DFT results

We ran DFT-PBEsol on a (110)-oriented SnSi3C2Ge2 surface (space group Fmm2) (12.3 Å slab) and found that its CBM depth below vacuum is 4.43 eV.
When the (010) surface of TiTaO4 (space group P2/c) (5.6 Å film) is calculated with hybrid DFT (HSE06), the CBM depth below vacuum is 3.20 eV.
We ran DFT (r2SCAN) on a (10-11)-oriented RaSb2O6 surface (space group P-31m) (11.0 Å slab) (remark: doubtful: the cell isn't fully relaxed) and found that its CBM depth below vacuum is 3.99 eV.
We ran DFT-PBEsol on a (110)-oriented CsKSiH6 surface (space group F-43m) (8.6 Å slab) and found that its CBM depth below vacuum is 2.24 eV.
When S substituting for Cl in a sheet of InAlCl6 (1 in 24) is calculated with HISS (remark: doubtful), the CBM depth below vacuum is 5.59 eV.
We ran HSEsol on the (11-20) surface of strontium hexafluorogermanate (SrGeF6) (space group R-3m) (10.7 Å slab) and found that its CBM depth below vacuum is 2.91 eV.
When a (010)-oriented SnSi2Ge3 surface (space group Cmc21) (H-terminated 10.5 Å slab) is calculated with DFT-PBEsol, the CBM depth below vacuum is 3.78 eV.
We ran TASK on the (100) surface of HfWS4 (space group P21) (11.3 Å film) and found that its CBM depth below vacuum is 4.78 eV.
We ran r2SCAN+D3(BJ) on a 2D sheet of LuSbI6 (space group C2) (2-layer-thick film) and found that its CBM depth below vacuum is 3.51 eV.
When the (010) surface of LaTaN2O (space group Pbcm) (5.6 Å film) is calculated with vdW-DF, the CBM depth below vacuum is 2.04 eV.
We ran DFT-PBEsol on a (001)-oriented BaCdO2 surface (space group Pnma) (6.0 Å slab) and found that its CBM depth below vacuum is 3.58 eV.
When a (001)-oriented UPb2TeO8 surface (space group P21/c) (7.9 Å slab) is calculated with r2SCAN+rVV10, the CBM depth below vacuum is 4.14 eV.
When the (100) surface of magnesium telluride (MgTe) (space group P42/mnm) (7.8 Å slab) is calculated with DFT-PBEsol, the CBM depth below vacuum is 3.19 eV.
We ran vdW-DF2 on a (100)-oriented Be2SnGeP4 surface (space group I-4) (5.3 Å slab) (remark: doubtful: the cells may differ in a second way, such as a distortion that only some of them made, so their differences needn't come from the stated change) and found that its CBM depth below vacuum is 4.80 eV.
When a (001)-oriented LuMoO4Cl surface (space group P-1) (13.0 Å slab) is calculated with DFT-PBEsol, the CBM depth below vacuum is 5.59 eV.
We ran hybrid DFT (HSE06) on a (010)-oriented Ga2Al3As5 surface (space group Cm) (6.0 Å slab) and found that its CBM depth below vacuum is 4.78 eV.
We ran HSE06+D3(BJ) on a 2D sheet of Bi5SbS3Te6 (space group Cm) (2-layer-thick film) (remark: doubtful) and found that its CBM depth below vacuum is 4.35 eV.
We ran DFT (LDA) on a (010)-oriented Ba2SrSn2Sb4 surface (space group C2/m) (5.3 Å slab) and found that its CBM depth below vacuum is 3.05 eV.
We ran HISS+SOC on a (11-20)-oriented InSbSnS surface (space group R3m) (4.8 Å slab) and found that its CBM depth below vacuum is 3.80 eV.
When a (001)-oriented BaCuBSe3 surface (space group C2/m) (14.1 Å slab) is calculated with SCAN+rVV10, the CBM depth below vacuum is 3.28 eV.
When a (010)-oriented IrSbP surface (space group P21/c) (12.3 Å slab) is calculated with hybrid DFT (HSE06), the CBM depth below vacuum is 4.64 eV.
We ran hybrid DFT (HSE06) on the (110) surface of manganese gallate (MnGa2O4) (space group C2/m) (11.5 Å slab) (remark: not the ground state) and found that its CBM depth below vacuum is 3.45 eV.
We ran r2SCAN+D3(BJ) on a sheet of ZrS2I2 (space group C2/m) (4 layers) and found that its CBM depth below vacuum is 4.63 eV.
We ran SOGGA on a (100)-oriented ScNbCo2Sb2 surface (space group Pmn21) (10.5 Å slab) and found that its CBM depth below vacuum is 4.04 eV.
When the (100) surface of InAl4PSb4 (space group I-4) (9.6 Å film) is calculated with HSEsol, the CBM depth below vacuum is 4.37 eV.
We ran WC on the (100) surface of RbK2OsO4 (space group I-4m2) (6.3 Å film) and found that its CBM depth below vacuum is 2.63 eV.
We ran HSEsol on the (101) surface of Ag2TeI4 (space group I4/m) (11.0 Å film) and found that its CBM depth below vacuum is 3.77 eV.
When the (010) surface of GaAl3P2Sb2 (space group Cm) (6.2 Å film) is calculated with DFT-PBEsol, the CBM depth below vacuum is 5.07 eV.
When a (100)-oriented Pb4CdS5 surface (space group I4/m) (9.2 Å slab) is calculated with hybrid DFT (HSE06), the CBM depth below vacuum is 3.10 eV.
We ran r2SCAN+rVV10 on a 2D sheet of rhombohedral chromium(III) chloride (1L) and found that its CBM depth below vacuum is 4.89 eV.
When a (11-20)-oriented SrMg2H6 surface (space group P-31m) (10.2 Å slab) is calculated with DFT-PBEsol (remark: doubtful: the cells may differ in a second way, such as a distortion that only some of them made, so their differences needn't come from the stated change), the CBM depth below vacuum is 2.53 eV.
When the (010) surface of Rb2HOBr (space group P21/m) (11.0 Å film) is calculated with HISS, the CBM depth below vacuum is 1.09 eV.